Computed values

Compound; Space group; Case; Method; Remark; Result
reaction Al(acac)I* → AlI* + acac* on Al-terminated θ-CuAl2(001); -; acac: acetylacetonate; rev-vdW-DF2; "this method missed its lab check; the surface itself rearranges"; E_TS − E_IS, with the adsorbed reactant as initial state 1.05 eV
single V atom on freestanding 1H-WS2 monolayer with one S vacancy in the top S layer; -; relaxed adsorption geometry, approach from above; r2SCAN+rVV10; this method missed its lab check; out-of-plane position relative to the sheet center plane 1.92 Å
ZrRe2; P63/mmc; structure optimized with r2SCAN; r2SCAN + spin-orbit coupling + Boltzmann transport with a constant mean free path; not checked against measurements; "transverse orbital magnetoresistance Δρ/ρ at Bλ = 100 T nm (averaged over three axes) 1.1 %; transverse orbital magnetoresistance Δρ/ρ at Bλ = 1000 T nm (averaged over three axes) 39 %; orbital magnetoresistance with field parallel to current (average of three axes, B times mean free path = 100 T nm) 0.27 %; orbital magnetoresistance with field parallel to current (average of three axes, B times mean free path = 1000 T nm) 6.7 %"
ZnBr2; I41/acd; -; RPBE//rev-vdW-DF2; not checked against measurements; enthalpy of formation (from solid Zn and Br₂ gas) -0.91 eV atom⁻¹
gas-phase dissociative ionization e⁻ + GaMe(tBu) → Ga(tBu)⁺ + CH3 + 2 e⁻; -; -; B2GP-PLYP-D3(BJ)//ωB97X-D3(BJ); not checked against measurements; thermochemical onset at 0 K 8.20 eV
one Cu interstitial in carbon-doped oxide (SiCOH) with one in four bridges being CH2; -; total charge -1, E_F halfway between the band edges, sample mean over cells with the metal at each cell's lowest-energy site; PBEsol on r2SCAN geometries; "not checked against measurements; the glass is a bond-switching model"; "incorporation energy with respect to bulk Cu 3.30 eV; insertion energy relative to an isolated Cu atom -0.78 eV"
gas-phase dissociative electron attachment e⁻ + TeCl(OMe) → Te(OMe)⁻ + Cl; -; -; B2GP-PLYP-D3(BJ)//ωB97X-D3(BJ); not checked against measurements; thermochemical onset at 0 K 0.86 eV
isolated neutral Pd–Xe atom pair; -; lowest state found, E(AB) − E(A) − E(B); scalar-relativistic PBE0; not checked against measurements; "interaction energy at a separation of 0.35 Å 9176.1 eV; interaction energy at a separation of 0.4 Å 6368.0 eV; interaction energy at a separation of 0.45 Å 4616.0 eV; interaction energy at a separation of 0.5 Å 3429.3 eV; interaction energy at a separation of 0.6 Å 1945.6 eV; interaction energy at a separation of 0.7 Å 1129.2 eV"
interstitial H2 molecule in InGaZnO4 (amorphous, 270 K/ps cooling); -; averaged over sites lining the voids; HSE06 (relaxed in HSE06) + transition-state theory with r2SCAN prefactors; "a learned potential made the glass; not checked against measurements"; "log10(Γ/s⁻¹) for H2 site-to-site hopping via the lowest barrier, q = 0, T = 100 °C 2.9; log10(Γ/s⁻¹) for H2 site-to-site hopping via the lowest barrier, q = 0, T = 250 °C 5.6; log10(Γ/s⁻¹) for H2 site-to-site hopping via the lowest barrier, q = 0, T = 400 °C 7.1"
gas-phase reaction SiCl(CH3)3 + cyclo[NHSiH2NHSiH2] → Si(CH3)3(cyclo[NSiH2NHSiH2]) + HCl; -; "second reactant: a molecular model of a silazane ring of two Si; surface modeled: silicon nitride"; ωB97X-D3(BJ); -; "newly formed Si–N bond distance in product 1 1.73 Å; first-product Mayer bond order for the newly created Si–N bond 1.06; q(Si) at the reaction center of product 1 (Hirshfeld) 0.43 e; distance between the newly bonded H and Cl atoms in the second product 1.28 Å; Mayer bond order (MBO) of the newly formed H–Cl bond in the second product 0.99"
isolated neutral In–Hg atom pair; -; lowest state found, E(AB) − E(A) − E(B); scalar-relativistic ωB97M-V; not checked against measurements; "interaction energy at a separation of 0.4 Å 8562.3 eV; interaction energy at a separation of 0.45 Å 5977.4 eV; interaction energy at a separation of 0.5 Å 4319.2 eV; interaction energy at a separation of 0.6 Å 2419.3 eV; interaction energy at a separation of 0.7 Å 1401.0 eV; interaction energy at a separation of 0.8 Å 834.2 eV"
corundum (Al2O3); -; complex formed by N incorporated on the O sublattice and C incorporated on the Al sublattice, charge -1, spin 1/2, about C1 symmetry, nucleus: N with 1 C at 1.38 Å and 3 Al at 1.90 to 2.01 Å, part of the defect, 1.38 Å from the atom with the most spin; r2SCAN on HSE06 geometries; this charge is never the stable one; "¹⁴N quadrupole coupling constant e²qQ/h 3.46 MHz; Voronoi spin population of the atom 0.086 electrons"